DFT results

We ran DD-PBE0 on HSE06 geometries on Cr on Ga's site in wurtzite GaN (P63mc) (charge 0, spin 3/2, about C1 symmetry, nucleus: Ga with 4 N at 1.95 to 1.96 Å, 3.2 Å from the atom with the most spin, mean of 2 alike) and found that its e²qQ/h for ⁶⁹Ga is 2.81 MHz and its site spin magnetisation (Voronoi-cell integration) is 0.009 electrons.